Computed values

## H-covered Si(111) with one adatom bound to each topmost Si, etch step (*Si)3Si(CH3) + H2O(g) → (*Si)2Si(CH3)(OH) + *SiH (H2O breaking the Si-Si back bond), 1.15 nm² cell
HSE06-D3(BJ)//r²SCAN+rVV10 with a CCSD(T) cluster correction results
remark: not checked against measurements
pre-reaction adsorption energy (negative = favorable): -0.11 eV
reaction energy ΔEr (product relative to isolated reactants): 0.32 eV

## SiO2(101) (α-cristobalite, 4.9 single silanols/nm²), reaction O-Sn(NMe2)2(OH)* + H2O → O-Sn(NMe2)(OH)2* + HNMe2 (co-reactant's ligand exchange; following O-H* + Sn(NMe2)4 → O-Sn(NMe2)3* + HNMe2 and then O-Sn(NMe2)3* + H2O → O-Sn(NMe2)2(OH)* + HNMe2; the grafted Sn is bonded to one O of the surface), 1.63 nm² cell
HSE06-D3(BJ)//r²SCAN+rVV10 with a CCSD(T) cluster correction results
remark: not checked against measurements
adsorption energy prior to reaction (negative values indicate binding): -0.75 eV
energy of the separated products relative to the separated reactants: -0.14 eV
energy of reaction with all products still adsorbed, relative to the isolated reactants: -1.35 eV
desorption energy of the gas-phase product: 1.21 eV